Simulation summary

CdSnHg2Te2S2 (P4/mmm)
functional: PBEsol
remark: doubtful
energy of mixing from CdSnHg2Te4 and CdSnHg2S4 in the P4/mmm structure: 28.95 meV/atom